* oxidative addition (OA) of gaseous CH3CH2I to gaseous Rh(acac)(CO) giving gaseous Rh(C2H5)(acac)I(CO), acac: acetylacetonate: transition-state theory with Eckart tunneling on PBE0-D3(BJ)//ωB97X-D3(BJ) (remark: the same calculation in ωB97M-V missed its lab check on rates; overstated, as the saddle lies below the reactants; may be far slower at low pressure; backside and radical paths weren't searched) log₁₀ of the second-order rate constant (cm³ molecule⁻¹ s⁻¹) in the infinite-pressure limit at 100 °C -10.4, log₁₀ of the second-order rate constant (cm³ molecule⁻¹ s⁻¹) in the infinite-pressure limit at 200 °C -11.4, log₁₀ of the second-order rate constant (cm³ molecule⁻¹ s⁻¹) in the infinite-pressure limit at 300 °C -12.1, log₁₀ of the second-order rate constant (cm³ molecule⁻¹ s⁻¹) in the infinite-pressure limit at 400 °C -12.6
* the gas-phase protolysis MoO2I2 + HCOOH → MoO2(HCOO)I + HI: transition-state theory with Eckart tunneling on PBE0-D3(BJ)//ωB97X-D3(BJ) (remark: the same calculation in ωB97M-V missed its lab check on rates) log₁₀ of the second-order rate constant (cm³ molecule⁻¹ s⁻¹) in the infinite-pressure limit at 100 °C -21.9, log₁₀ of the second-order rate constant (cm³ molecule⁻¹ s⁻¹) in the infinite-pressure limit at 200 °C -20.3, log₁₀ of the second-order rate constant (cm³ molecule⁻¹ s⁻¹) in the infinite-pressure limit at 300 °C -19.3, log₁₀ of the second-order rate constant (cm³ molecule⁻¹ s⁻¹) in the infinite-pressure limit at 400 °C -18.5
* the gas-phase protolysis InCl3 + HI → InCl2I + HCl: transition-state theory with Eckart tunneling on ωB97M-V//ωB97X-D3(BJ) (remark: this method missed its lab check on rates; overstated, as the saddle lies below the reactants) log₁₀ of the second-order rate constant (cm³ molecule⁻¹ s⁻¹) in the infinite-pressure limit at 100 °C -12.1, log₁₀ of the second-order rate constant (cm³ molecule⁻¹ s⁻¹) in the infinite-pressure limit at 200 °C -12.3, log₁₀ of the second-order rate constant (cm³ molecule⁻¹ s⁻¹) in the infinite-pressure limit at 300 °C -12.4, log₁₀ of the second-order rate constant (cm³ molecule⁻¹ s⁻¹) in the infinite-pressure limit at 400 °C -12.4
* gas-phase ligand-exchange reaction CrO2Cl2 + BH3 → CrH(O)2Cl + BH2Cl: transition-state theory with Eckart tunneling on CCSD(T)//ωB97X-D3(BJ) (remark: not checked against measurements; overstated, as the saddle lies below the reactants; its basis overbinds saddles with such heavy atoms, so the barrier is probably too low) log₁₀ of the second-order rate constant (cm³ molecule⁻¹ s⁻¹) in the infinite-pressure limit at 100 °C -11.9, log₁₀ of the second-order rate constant (cm³ molecule⁻¹ s⁻¹) in the infinite-pressure limit at 200 °C -12.1, log₁₀ of the second-order rate constant (cm³ molecule⁻¹ s⁻¹) in the infinite-pressure limit at 300 °C -12.2, log₁₀ of the second-order rate constant (cm³ molecule⁻¹ s⁻¹) in the infinite-pressure limit at 400 °C -12.3